Computed values

r²SCAN run on Ni3PtO (Pm-3m) finished: nearest-neighbour bond length d(Ni–O) = 1.92 angstrom, nearest-neighbour bond length d(Ni–Pt) = 2.71 angstrom
r2SCAN+rVV10 run on Tl2SbOF5 (I4mm) finished: nearest-neighbour bond length d(Sb–O) = 1.85 angstrom, nearest-neighbour bond length d(Sb–F) = 1.94 angstrom, nearest-neighbour bond length d(Tl–O) = 2.93 angstrom
r2SCAN+rVV10 run on Ba4AgGaS6 (P2_1/c) finished: nearest-neighbour bond length d(Ga–S) = 2.30 angstrom, nearest-neighbour bond length d(Ag–S) = 2.55 angstrom, nearest-neighbour bond length d(Ba–S) = 3.03 angstrom
r²SCAN run on barium nonahydridorhenate (BaReH9) (Cmcm) finished: nearest-neighbour bond length d(Re–H) = 1.65 angstrom, nearest-neighbour bond length d(Ba–H) = 2.73 angstrom
r²SCAN run on Li2PaUN4 (I-4m2) finished: nearest-neighbour bond length d(Li–N) = 2.24 angstrom, nearest-neighbour bond length d(U–N) = 2.24 angstrom, nearest-neighbour bond length d(Pa–N) = 2.26 angstrom
r²SCAN run on Ti2PdAl3 (P6_3/mmc) finished: nearest-neighbour bond length d(Pd–Al) = 2.53 angstrom, Ti–Ti nearest-neighbor distance = 2.92 angstrom
r2SCAN+rVV10 run on Cs2CaPaSe4 (P2/m) finished: nearest-neighbour bond length d(Pa–Se) = 2.84 angstrom, nearest-neighbour bond length d(Ca–Se) = 2.98 angstrom, nearest-neighbour bond length d(Cs–Se) = 3.54 angstrom
r2SCAN+rVV10 run on Bi3Se4 (R-3m) finished: nearest-neighbour bond length d(Bi–Se) = 2.85 angstrom
r2SCAN+rVV10 run on TlHgGaCl4 (C2/m) finished: nearest-neighbour bond length d(Ga–Cl) = 2.18 angstrom, nearest-neighbour bond length d(Tl–Cl) = 3.25 angstrom, nearest-neighbour bond length d(Hg–Cl) = 3.27 angstrom
r2SCAN+rVV10 run on KAg5Cl8 (P-1) finished: nearest-neighbour bond length d(Ag–Cl) = 2.49 angstrom, nearest-neighbour bond length d(K–Cl) = 3.24 angstrom
r2SCAN+rVV10 run on Ra2AtBrF2 (P4mm) finished: nearest-neighbour bond length d(Ra–F) = 2.71 angstrom, nearest-neighbour bond length d(Br–F) = 3.47 angstrom, nearest-neighbour bond length d(Ra–At) = 3.70 angstrom
r²SCAN run on Rh2IrTe6 (C2/m) finished: nearest-neighbour bond length d(Rh–Te) = 2.61 angstrom, nearest-neighbour bond length d(Ir–Te) = 2.67 angstrom
r²SCAN run on NiMo2Re2S8 (Imm2) finished: nearest-neighbour bond length d(Ni–S) = 2.25 angstrom, nearest-neighbour bond length d(Mo–S) = 2.32 angstrom, nearest-neighbour bond length d(Re–S) = 2.32 angstrom
r²SCAN run on Cs3PuO4(OH)2·3H2O (C2/c) finished: nearest-neighbour bond length d(O–H) = 0.97 angstrom, nearest-neighbour bond length d(Pu–O) = 1.86 angstrom, nearest-neighbour bond length d(Cs–O) = 3.07 angstrom
r²SCAN run on Y8CuAl3 (P6_3mc) finished: nearest-neighbour bond length d(Y–Cu) = 2.74 angstrom, nearest-neighbour bond length d(Y–Al) = 3.03 angstrom, Y–Y nearest-neighbor distance = 3.35 angstrom
r²SCAN run on Ru3AuAl4 (Pmmm) finished: nearest-neighbour bond length d(Ru–Al) = 2.50 angstrom, nearest-neighbour bond length d(Au–Al) = 2.61 angstrom